Simulation summary

- TaNb$_{5}$C$_{6}$ in P$\bar{6}$, no. 174, -2% biaxial strain in the (0001) plane: DFT-PBEsol (remark: doubtful: the cells may differ in a second way, such as a distortion that only some of them made, so their differences needn't come from the stated change) density of states within about 0.4 eV of the Fermi energy 0.522 states/eV per atom, E(ε) − E(0) 10.42 meV/atom, half-trace of the in-plane stress tensor (compression negative) -7.047 GPa
- TaNbC in P3m1, no. 156, -1.5% biaxial strain in the (11-20) plane: DFT-PBEsol lattice parameter along the a axis 3.074 angstrom, unit cell dimension c 4.860 angstrom, D$_{calc}$ 11.79 g cm⁻³, average nearest-neighbour interatomic distance 2.150 angstrom, shortest Ta nearest-neighbour distance 2.147 angstrom, distance from Ta to its farthest first-shell neighbor 2.174 angstrom
- ordered Ba$_{0.5}$Sr$_{0.5}$RuO$_{3}$ in P4/mmm, no. 123, -3% biaxial strain in the (001) plane: DFT (LDA) (remark: doubtful) maximum atom-resolved spin moment 0.003 μ_B
- InTe in P6$_{3}$/mmc, no. 194: DFT (LDA) (remark: without LO-TO splitting) highest Γ-point phonon frequency 215 cm^-1
- Fe$_{2}$Co$_{3}$PtNi$_{6}$ in Pm, no. 6, -1% biaxial strain in the (010) plane: DFT-PBEsol distance from Co to its farthest first-shell neighbor 2.585 angstrom, ε$_{zz}$ (z normal to the (010) plane) 1.236 %
- PbSiP$_{2}$ in R3m, no. 160, at 2 GPa: DFT (LDA) cell volume per atom 23.5 Å3/atom
- LaLu$_{2}$AlO$_{6}$ in P3m1, no. 156: MACE-MPA-0 (machine-learned potential) cell volume per atom 12.8 Å3/atom
- Mo in Fm$\bar{3}$m, no. 225: LAK density of states within about 0.2 eV of the Fermi energy 1.272 states/eV per atom, ⟨v$_{F}$⟩ 5.083 10⁵ m/s
- HfGeSi2O8 in C2/m: DFT-PBEsol speed of sound (shear waves, polycrystal) 4.747 km/s, θ$_{D}$ from elastic constants 746.3 K
- TaIrCo$_{2}$ in P4/mmm, no. 123: MS2 formation energy from the elements -0.41 eV per atom
- cubic perovskite SrTiO$_{3}$, +1% biaxial strain in the (001) plane: DFT-PBEsol calculated direct band gap 2.090 eV [experiment: unstrained SrTiO3 (cubic perovskite, Pm-3m): smallest direct gap = 3.75 eV (Γ-Γ)]
- AlB$_{4}$N$_{5}$ in R3m, no. 160: GFN1-xTB (tight binding) shear modulus (VRH average) 211.0 GPa, Hill-averaged Young's modulus 510.2 GPa, elastic stiffness coefficient c$_{11}$ 613.0 GPa, elastic stiffness coefficient c$_{12}$ 134.8 GPa, elastic stiffness coefficient c$_{13}$ 120.1 GPa
- Al$_{2}$TaCo$_{3}$ in Cm, no. 8: DFT-PBEsol density of states within about 0.4 eV of the Fermi energy 0.986 states/eV per atom, spin polarization near the Fermi level -7.35 %, maximum atom-resolved spin moment 0.359 μ_B
- ordered BaZr$_{0.5}$Ti$_{0.5}$O$_{3}$ in Fm$\bar{3}$m, no. 225: DFT-PBE bulk modulus K 157 GPa
- Mo$_{3}$AlC$_{2}$ MAX phase: LDA (VWN) calculated energy gap 0.00 eV
- orthorhombic NaOH, -1.5% uniaxial strain along [100]: DFT-PBE m$_{e}$* 0.50 m_0
- LiPt$_{6}$Pd in P4/mmm, no. 123, -3% uniaxial strain along [001], other dimensions held: rSCAN density of states within about 0.2 eV of the Fermi energy 0.938 states/eV per atom
- NbW$_{2}$Mo in C2/m, no. 12, C2/m order with 67% unlike pairs: DFT-PBE (remark: doubtful: it includes the strain energy of another functional's geometry) formation energy from the elements -0.06 eV per atom
- Ba2PbHfO6 in P4/mmm: WC (remark: doubtful: it includes the strain energy of another functional's geometry) formation energy from the elements -2.58 eV per atom
- Sc2InN3 in C2/m, +1.8% shear strain between [010] and [001]: DFT-PBEsol calculated direct band gap 1.630 eV
- Ba$_{3}$ZrTi$_{2}$O$_{9}$ in P4/mmm, no. 123, +3% shear strain between [110] and [001]: hybrid DFT (HSE06) calculated energy gap 3.17 eV
- K$_{2}$HgBiF$_{6}$ in Fm$\bar{3}$m, no. 225: optB88-vdW electronic DOS g(E$_{F}$) 0.327 states/eV per atom
- Gd$_{2}$CuS$_{4}$ in I4/mmm, no. 139: SevenNet-0 (machine-learned potential) (remark: without LO-TO splitting) highest Γ-point phonon frequency 438 cm^-1
- CdZn$_{5}$Te$_{6}$ in P3m1, no. 156: DFT-PBE calculated direct band gap 0.816 eV